Simulation summary

[LDA] AlNZr₂ MAX phase, In atom occupying an Al lattice site, 1 in 8: mean density of states in a window of roughly ±0.4 eV centred on EF = 0.376 states/eV per atom
[PBEsol] LiNbO3-type LiO₃Ta, Mg atom occupying a Li lattice site, 1 in 8: unit-cell parameter a = 5.163 Å, unit cell dimension c = 13.83 Å, average of the 6 shortest interatomic distances from the doping site = 2.117 Å, per-atom volume change ΔV/V0 = 1.108 %